Computed values

[r2SCAN meta-GGA] intermetallic Y2Cu3Zn4Al (space group No. 115), neutral Al_i defect, 40-atom supercell, elemental reference states: formation enthalpy = 0.62 eV
[GGA-PBEsol] intermetallic Ti6CuAlGa (space group No. 174): longitudinal sound speed in the polycrystalline material = 6.437 km s⁻¹, shear sound speed (polycrystalline) = 3.507 km s⁻¹, elastic Debye temperature θD = 463.8 K
[HSE12s+SOC] intermetallic NbRh (space group No. 123), (101) slab, 11.4 Å slab (remark: doubtful: the cells may differ in a second way, such as a distortion that only some of them made, so their differences needn't come from the stated change): near-Fermi-level density of states (DOS, window half-width ≈ 0.2 eV) = 0.554 states/eV per atom
[MACE-MPA-0 (machine-learned potential)] SrLa2InN (space group P2/m), Al substituting for In, 1 in 6: ΔE_sub = 0.65 eV
[SevenNet-l3i5 (machine-learned potential)] Ag2CuSbS4 (space group I-42m), Cl substituting for S, 1 in 16: ΔE_sub = -0.73 eV
[r²SCAN+SOC] intermetallic Ti2CrZn (space group No. 123): near-Fermi-level density of states (DOS, window half-width ≈ 0.4 eV) = 0.973 states/eV per atom
[MACE-MPA-0 (machine-learned potential)] BaRhPd2Ga4 (space group R-3m): E_form = -0.62 eV atom⁻¹
[DFT-LDA] Bi2AsSe (space group No. 166), (10-10) slab, 10.6 Å slab (remark: doubtful: it includes the strain energy of another functional's geometry): surface energy per unit area = 0.43 J m⁻²